* Na2TlNbO4 (I-42m, no. 121), biaxially strained by -3% in the (001) plane: MACE-MPA-0 (machine-learned potential) (remark: doubtful: it relaxed to a cell whose proportions differ from the given one's by over 8%) E_strain 1.941 meV atom⁻¹, avg. in-plane stress (+ = tension) -0.787 GPa
* BaCaMgTe3 (Cmcm, no. 63), biaxially strained by +1.5% in the (100) plane: DFT (PBEsol) E_strain 2.006 meV atom⁻¹, avg. in-plane stress (+ = tension) 0.632 GPa
* AgLi2PS4 (I-42m, no. 121), +6.75% [100]/[001] shear strain: optB86b-vdW E_strain 4.678 meV atom⁻¹, shear stress τ 1.135 GPa
* Ga2NSb (Pmc2_1, no. 26), uniaxial [100] strain of -2.4%: PET-OMat-S (machine-learned potential) E_strain 1.666 meV atom⁻¹, tension-positive uniaxial stress -1.151 GPa
* Zr3SSe5 (P3m1, no. 156), biaxially strained by +1% in the (0001) plane: r²SCAN+D3(BJ) E_strain 2.221 meV atom⁻¹, avg. in-plane stress (+ = tension) 1.392 GPa
* β-cristobalite SiO2 (I-42d, no. 122), biaxially strained by +0.8% in the (001) plane: DFT-LDA E_strain 0.170 meV atom⁻¹, avg. in-plane stress (+ = tension) 0.288 GPa
* InAlB2N4 (Pm), -0.75% uniaxial strain along [001]: MS1 E_strain 0.678 meV atom⁻¹, tension-positive uniaxial stress -2.870 GPa
* SrMgSe2 (R-3m, no. 166), biaxially strained by +0.5% in the (0001) plane: DFT-LDA E_strain 0.356 meV atom⁻¹, avg. in-plane stress (+ = tension) 0.515 GPa
* Ba2Sb (I4/mmm), -1.5% uniaxial strain along [110], other dimensions held: DFT (PBEsol) E_strain 1.346 meV atom⁻¹, tension-positive uniaxial stress -0.713 GPa
* β-Si3N4 (P63/m), +2% uniaxial strain along [0001], other dimensions held: r2SCAN meta-GGA E_strain 7.111 meV atom⁻¹, tension-positive uniaxial stress 10.77 GPa
* GeTe2 (Fdd2, no. 43), biaxially strained by -3% in the (001) plane: r2SCAN meta-GGA E_strain 7.611 meV atom⁻¹, avg. in-plane stress (+ = tension) -1.053 GPa
* SrCaCdAsSb (Cmc21), +2% uniaxial strain along [100], other dimensions held: r2SCAN meta-GGA E_strain 3.422 meV atom⁻¹, tension-positive uniaxial stress 1.819 GPa
* ordered PbSe0.25Te0.75 (P4/mmm, no. 123), biaxially strained by -1.5% in the (110) plane: r2SCAN meta-GGA E_strain 6.116 meV atom⁻¹, avg. in-plane stress (+ = tension) -2.029 GPa
* rock salt AlN, uniaxial [111] strain of +1.6%: DFT-LDA E_strain 4.194 meV atom⁻¹, tension-positive uniaxial stress 10.99 GPa
* hcp Al, uniaxial [0001] strain of -1.6%: SevenNet-0 (machine-learned potential) E_strain 0.682 meV atom⁻¹, tension-positive uniaxial stress -0.838 GPa
* Ca2LaTaO6 (C2/m, no. 12), +1.12% [100]/[010] shear strain: r2SCAN meta-GGA E_strain 0.101 meV atom⁻¹, shear stress τ 0.202 GPa
* K3TaSeTe3 (R3m, no. 160), uniaxial [1-100] strain of +1.6%: DFT (PBEsol) E_strain -0.253 meV atom⁻¹, tension-positive uniaxial stress -0.137 GPa
* In3Al2N2P3 (R3m), +2.4% uniaxial strain along [1-100], other dimensions held: HSE06 hybrid DFT E_strain 5.581 meV atom⁻¹, tension-positive uniaxial stress 3.836 GPa
* B4PAsSb2 (R3m, no. 160), uniaxial [11-20] strain of +0.5%: PET-OMAD-S+D3(BJ) (machine-learned potential) E_strain 0.251 meV atom⁻¹, tension-positive uniaxial stress 1.073 GPa
* ordered Sc0.75Al0.25N (C2/m, no. 12), biaxially strained by +1.5% in the (001) plane: PET-MAD-S 1.6 (machine-learned potential) E_strain 6.646 meV atom⁻¹, avg. in-plane stress (+ = tension) 6.489 GPa
* TiTa3Si2 (Fmm2), +1% biaxial strain in the (001) plane: PET-OMat-S (machine-learned potential) E_strain 3.452 meV atom⁻¹, avg. in-plane stress (+ = tension) 3.420 GPa
* Mo3S3Se2Te (P3m1, no. 156), under uniaxial strain of +1.6% in the [1-100] direction, other dimensions fixed: HSE06+D3(BJ) E_strain 3.217 meV atom⁻¹, tension-positive uniaxial stress 3.408 GPa
* BeO (F-43m, no. 216), under biaxial strain of +3% in the (001) plane, other dimensions fixed: PET-OMat-S (machine-learned potential) E_strain 17.90 meV atom⁻¹, avg. in-plane stress (+ = tension) 12.83 GPa
* Na3AuO (Pm-3m, no. 221), biaxially strained by +3% in the (001) plane: DFT (PBEsol) E_strain 7.384 meV atom⁻¹, avg. in-plane stress (+ = tension) 1.989 GPa
* zinc blende Si0.5Ge0.5, +3% [001]/[110] shear strain: SevenNet-l3i5 (machine-learned potential) E_strain 2.787 meV atom⁻¹, shear stress τ 1.360 GPa
* chalcopyrite CuBSe2, biaxially strained by -4.5% in the (100) plane: r2SCAN meta-GGA E_strain 34.49 meV atom⁻¹, avg. in-plane stress (+ = tension) -7.506 GPa
* SiC (Imm2, no. 44), biaxially strained by +1.5% in the (010) plane: CHGNet 0.3.0 (machine-learned potential) E_strain 5.747 meV atom⁻¹, avg. in-plane stress (+ = tension) 5.625 GPa
* B3N2P (Imm2, no. 44), under biaxial strain of +3.6% in the (100) plane, other dimensions fixed: GFN1-xTB (tight binding) E_strain 42.95 meV atom⁻¹, avg. in-plane stress (+ = tension) 22.69 GPa
* NaAgHgGeSSe3 (P1), -2% biaxial strain in the (010) plane: r2SCAN meta-GGA E_strain 1.842 meV atom⁻¹, avg. in-plane stress (+ = tension) -0.520 GPa
* Cs2VI3F (Immm), +2% uniaxial strain along [010]: PET-OMat-S (machine-learned potential) E_strain 1.436 meV atom⁻¹, tension-positive uniaxial stress 0.593 GPa
* ordered Cs0.5Na0.5MgSb0.25As0.75 (I4mm, no. 107), biaxially strained by -2.4% in the (001) plane: r2SCAN meta-GGA E_strain 6.860 meV atom⁻¹, avg. in-plane stress (+ = tension) -1.550 GPa
* ordered Ga0.25Al0.75As (P-43m, no. 215), under biaxial strain of +3% in the (001) plane, other dimensions fixed: GFN1-xTB (tight binding) E_strain 16.12 meV atom⁻¹, avg. in-plane stress (+ = tension) 3.562 GPa